Calculations on a Cl atom (bonded to Hf of the surface) of reacted SiMe3Cl (split into C3H9Si (on O) and Cl (on Hf)) on bare amorphous HfO2 (coverage 0.84 per nm²) with r2SCAN on r2SCAN+rVV10 geometries (remark: one small patch, and a learned potential made the glass; other products may be lower) yield a Bader atomic charge q(Cl) in the electronic ground state of -0.67 e, a Bader charge of Cl with the core hole (hole charge included) of 0.07 e and a Bader electrons gained by the adsorbate upon core-hole creation (overestimates the charge transfer) of 0.23.